Computed values

mono-Cl-terminated Si(100)-(2×1) (one Cl bonded to each dimer atom), etch step Cl2(g) → Cl (near the surface, with no covalent bond to it) + Cl (on a further Si), with none of the surface's bonds parted (the first reaction of Cl2 near the Si-Ge back bond of (*Ge)SiCl3; once the site has reacted with 2 Cl2; Ge in place of two of the site's Si neighbours), surface unit cell of 1.18 nm² by r2SCAN+rVV10 (remark: this method missed its lab check on barriers; a higher saddle may lie on the way; another bond may react more easily; includes the strain of a crowded layer) -> activation barrier relative to the adsorbed state 1.21 eV, apparent activation barrier relative to the separated reactants 1.02 eV, overall barrier height, max(Ej − Ei) for state j after state i 1.21 eV
SiO₂(101) (α-cristobalite) with a surface hydroxyl density of 4.9 nm⁻² in the form of single silanols, etch step H(g) → H (on its neighbour O), with none of the surface's bonds parted (the first reaction of H• near the Si-O back bond of (*O)2(*S)SiF; S in place of one of the site's O neighbours), surface unit cell of 1.63 nm² by rev-vdW-DF2//r2SCAN+rVV10 (remark: r2SCAN+rVV10 missed its lab check on barriers; another bond may react more easily; semilocal DFT tends to lower or remove radicals' barriers) -> activation barrier relative to the adsorbed state 1.20 eV, apparent activation barrier relative to the separated reactants 1.12 eV, energy barrier for the back reaction 0.60 eV, overall barrier height, max(Ej − Ei) for state j after state i 1.20 eV